| formula | symmetry | theory | volume [Å³/atom] |
|---|---|---|---|
| zinc-blende Si0.5Ge0.5 | F-43m, #216 | GFN1-xTB (tight binding) | 23.1 |